| crystal | symmetry | case | method | remark | result |
|---|---|---|---|---|---|
| tetragonal Mg2Sc3Hf | P4/mmm | Cu_{Mg} center, 1/8 substitution | r²SCAN | - | near-Fermi-level density of states (DOS, window half-width ≈ 0.4 eV) 0.982 states/eV per atom |
| In8P7Sb | R3m | neutral Sb-on-P antisite (site 6 of 7), 48-atom cell, from the pure elements | r2SCAN+D3(BJ)-ATM | - | E_f 0.52 eV |
| tetragonal BaAgGaGe2 | I-4m2 | (100) surface plane, film thickness 9.2 Å | GGA-PBEsol | - | electron work function 3.46 eV |
| LiGaSi | F-43m | - | r²SCAN | - | theoretical VBM–CBM gap 0.32 eV |
| monoclinic Pd5Te2 | C2/m | (001) surface plane, film thickness 11.8 Å | r²SCAN | doubtful: a label or description may not fit the structure that was computed | near-Fermi-level density of states (DOS, window half-width ≈ 0.2 eV) 0.573 states/eV per atom |
| tetragonal ScSbSe | P4/nmm | - | r²SCAN | - | cell length a 4.051 Å; unit cell dimension c 8.456 Å; density 5.880 g/cm³; mean NN distance 2.780 Å; average distance between Se and its 5 nearest neighbours 2.901 Å |
| orthorhombic Nb6Mo5Ge | Immm | - | PET-OMat-S (machine-learned potential) | - | formation energy per atom -0.12 eV/atom |
| monoclinic MoNbAs3 | C2/m | P_{As} center (next to 3 Mo and 1 Nb), 1/18 substitution | r²SCAN | - | cell length a 13.99 Å; cell length b 3.301 Å; unit cell dimension c 10.04 Å; avg. dopant–NN distance (4 neighbors) 2.452 Å; volumetric strain based on volume per atom -0.285 % |